Computed values

Task: estimate the PBE+D3(BJ) result for Sb4As3I3 (Cm) (+4.5% uniaxial strain along [001]).
Answer: lattice constant a 20.60 Å, lattice constant b 4.036 Å, lattice constant c 7.370 Å, density 5.950 g/cm³, mean distance to the nearest neighbour 2.866 Å and shortest distance from I to its first shell of neighbours 3.063 Å

Task: estimate the WC result for Ba2SrTi3O9 (Pm) (-2.4% biaxial strain in the (001) plane).
Answer: mean electron mass 0.58 electron masses

Task: estimate the PBEsol result for BaW6O18 (P6mm) (-3% biaxial strain in the (0001) plane) (remark: doubtful).
Answer: energy relative to the unstrained cell 39.66 meV/atom

Task: estimate the HSE06@PBE result for Ca2Mg2OF6 (Pmmn) (+1% biaxial strain in the (001) plane).
Answer: calculated smallest direct gap 6.407 eV